the schafarzikite-type NiO4Sb2 (210) surface was studied in r2SCAN+U+rVV10, where its surface energy equals 0.71 J/m^2. the Al6TiW (113) surface (P4/mmm) was studied in DFT-r2SCAN, where its surface energy equals 1.79 J/m^2. The (001) surface of ZrPd2Zn (Pmmn) was studied in DFT-r2SCAN, where its surface energy equals 1.48 J/m^2. the HS2V (100) surface (Pm) was studied in DFT-r2SCAN, where its surface energy equals 0.06 J/m^2. the InS6Sm3 (021) surface (Cmc21) was studied in DFT-r2SCAN, where its surface energy equals 0.65 J/m^2. the AsAu2CuO4 (010) surface (P1) was studied in DFT-r2SCAN, where its surface energy equals 0.42 J/m^2. the HfSc2Se4 (110) surface (Cmmm) was studied in DFT-PBEsol, where its surface energy equals 0.73 J/m^2. the O7Ta2Th (40-1) surface (C2/m) was studied in DFT-r2SCAN, where its surface energy equals 0.97 J/m^2. The (20-1) surface of GaAlTe3 (Cc) was studied in DFT-r2SCAN, where its surface energy equals 0.38 J/m^2. The (11-20) surface of Mg2PtGe (P63/mmc) was studied in DFT-r2SCAN, where its surface energy equals 0.97 J/m^2. the BiTe3Zr4 (21-30) surface (P-6m2) was studied in r2SCAN+D4, where its surface energy equals 1.17 J/m^2. Within DFT-r2SCAN, the (010) surface of RuTa3S8 (Imm2) is found to have a surface energy of 0.05 J/m^2. the Cu3O12Ru4 (110) surface (Im-3) was studied in DFT-r2SCAN, where its surface energy equals 1.40 J/m^2. Within DFT-r2SCAN, the HfN6Ti4 (130) surface (Cmcm) is found to have a surface energy of 1.66 J/m^2. the BLuNi4 (11-22) surface (P6/mmm) (spin polarization neglected) was studied in RPBE, where its surface energy equals 1.78 J/m^2. Within r2SCAN+U, the Mg3MnO4 (100) surface (I4/mmm) is found to have a surface energy of 0.97 J/m^2. Within DFT-r2SCAN, the GaSc2 (11-20) surface (P63/mmc) is found to have a surface energy of 1.31 J/m^2. the Be7Cd8Ge16P32Sn (101) surface (I-4) was studied in DFT-r2SCAN, where its surface energy equals 0.67 J/m^2. Within DFT-r2SCAN, the Eu4In2N (112) surface (I41/amd) is found to have a surface energy of 0.74 J/m^2. Within r2SCAN+rVV10, the (111) surface of LaCuSb2 (P4/nmm) is found to have a surface energy of 0.99 J/m^2. the AsGaInP (11-23) surface (R3m) was studied in DFT-r2SCAN, where its surface energy equals 0.71 J/m^2. the Cu2IrO5 (100) surface (C2/c) was studied in DFT-r2SCAN, where its surface energy equals 0.76 J/m^2. the Ag16Cu8O32P7Pd (001) surface (P1) was studied in DFT-r2SCAN, where its surface energy equals 0.43 J/m^2. Within DFT-r2SCAN, the (120) face of clinoenstatite (MgO3Si) is found to have a surface energy of 1.37 J/m^2.